Simulation summary

Compound, Space group, Case, Method, Remark, ΔE_sub [eV]
Cu2ZnAlSe4, "I-42m, #121", "substitutional Ge impurity at the Al site (Ge_Al), 1 of 4 replaced", PBEsol, -, 1.14
rock-salt TaC, Fm-3m, "S substituting for C, 1 in 27", PET-MAD-S 1.6 (machine-learned potential), -, 0.82
Ca2Pd3AuSi4, P-4m2, "In substituting for Au, 1 in 4", r2SCAN+SOC, -, 0.91
4H-SnS2, -, "substitutional Au impurity at the Sn site (Au_Sn), 1 of 18 replaced", rVV10, -, 1.95
Ca2Au3InGa4, P-4m2, "Al substituting for In, 1 in 4", r²SCAN, -, -0.20
TiV5Sb2, "P-4m2, #115", "substitutional Bi impurity at the Sb site (Bi_Sb), 1 of 8 replaced", PET-OMat-S (machine-learned potential), -, 1.39
Hf5N4, R-3m, "C substituting for N (site 2 of 2), 1 in 16", r2SCAN+rVV10, -, 1.23
Hg4Zn3Te7, "Cm, #8", "substitutional In impurity at the Hg site (In_Hg) (site 4 of 4), 1 of 12 replaced", vdW-DF3-opt1, doubtful, 0.00